Calculated properties

At the r2SCAN meta-GGA level, BaSrFe2Rh2P4 in C222 shows a bulk modulus of 99 GPa.
At the BEEF-vdW level, a (10-10)-oriented surface of NiTiSi in P-62m (15.7 Å thick) (remark: doubtful: it includes the strain energy of another functional's geometry) shows a surface energy of 2.6 J/m².
According to SCAN, the (010) surface of SiGe2N4 in P21/m (4.5 Å film) has an electron affinity of 5.5 eV.
At the SCAN+rVV10 level, the point defect P_i⁰ in Ga6InP7 in Imm2 (vs. pure elements, 28 atoms/cell) (remark: doubtful: it includes the strain energy of another functional's geometry) shows a formation energy of 3.4 eV.
At the HSE06 hybrid DFT level, MnAu2Ag6 in C2/m shows a density of states within about 0.2 eV of the Fermi level of 0.254 states/eV per atom and a largest spin moment on one atom of 4.584 μB.
At the r²SCAN+SOC level, the point defect V_Sr⁰ in GaCuSrN in P4/nmm (32-atom supercell) shows a density of states within about 0.4 eV of the Fermi level of 0.225 states/eV per atom.
At the DFT (PBEsol) level, a (100)-oriented surface of NiCs2Cl5 in I4mm (7.2 Å thick) shows an ionization potential of 6.1 eV.
According to HISS, a (10-10)-oriented surface of Sn3AuCa3Ge2 in P-62m (19.6 Å thick) (remark: doubtful: it includes the strain energy of another functional's geometry) has a surface energy of 0.5 J/m².
According to r2SCAN meta-GGA, a (100)-oriented surface of AgPdF4 in C2/m (14.3 Å thick) has a density of states within about 0.2 eV of the Fermi level of 0.338 states/eV per atom.
At the MACE-MPA-0 (machine-learned potential) level, Ni5Co2Fe3 in P2/m shows an elastic Debye temperature of 505.2 K.
According to r2SCAN meta-GGA, the point defect Cu_Al⁰ in Al2CuIr in Fm-3m (vs. pure elements, 32 atoms/cell) has a formation energy of 1.0 eV.
At the r²SCAN+rVV10 level, Ni4MnGe in C2/m shows a net magnetic moment of 0.8 μB per atom.